DFT results

With PBEsol on HSE06 geometries, we obtain for the tin–indium complex (Sn$_{Si}$–In$_{Si}$) in Si (charge 0, spin 1/2, about C3v symmetry, nucleus: Si with 4 Si at 2.34 to 2.36 Å, 6.14 Å from the atom with the most spin, mean of 3 alike) (remark: the isotropic part lacks core polarization) a ²⁹Si a$_{iso}$ of -6.32 MHz and an A$_{dip}$(²⁹Si) (A∥ = A$_{iso}$ + 2A_dip) of -3.42 MHz.